{"formula": "NaCl-type zirconium monoarsenide", "xc": "phonons alone in r2SCAN, at 300 K", "electron mean free path λ (300 K) [nm]": 2.7}
{"formula": "D023-ZrGa3", "sg": "I4/mmm", "xc": "phonons alone in PBEsol, at 300 K", "electron mean free path λ (300 K) [nm]": 15.7}
{"formula": "YCaTe2", "sg": "#123", "xc": "phonons alone in PBEsol, at 300 K", "electron mean free path λ (300 K) [nm]": 8.3}
{"formula": "BeCo2Ti", "sg": "#225", "xc": "phonons alone in PBEsol, at 300 K", "electron mean free path λ (300 K) [nm]": 41.1}
{"formula": "Pd3Th", "sg": "#221", "xc": "phonons alone in PBEsol, at 300 K", "electron mean free path λ (300 K) [nm]": 108.0}
{"formula": "SnYSi", "sg": "#63", "xc": "phonons alone in PBEsol, at 300 K", "electron mean free path λ (300 K) [nm]": 9.9}
{"formula": "SnAl3Li2", "sg": "#123", "xc": "phonons alone in PBEsol, at 300 K", "electron mean free path λ (300 K) [nm]": 10.3}
{"formula": "ScYAs2", "sg": "#123", "xc": "phonons alone in PBEsol, at 300 K", "electron mean free path λ (300 K) [nm]": 23.7}